Simulation summary

| Crystal | Symmetry | System | Method | Remark | Result |
|---|---|---|---|---|---|
| tetragonal MgF₂ | - | (110) surface, 13.1 Å thick film | TM | - | ionization energy 8.95 eV |
| Ta2NbSi2 | P4/mbm | - | WC | doubtful: it includes the strain energy of another functional's geometry | formation energy -0.62 eV per atom |
| HfZr2S3Se3 | - | sheet | DFT-r2SCAN | doubtful | electron affinity 5.04 eV |
| NaNiAsO₄ | R3̄ | molybdenum incorporated on the arsenic sublattice (MoAs), 1-in-6 replacement | DFT-PBEsol | - | net spin moment of the cell 11 μB; largest spin moment on one atom 1.492 μB |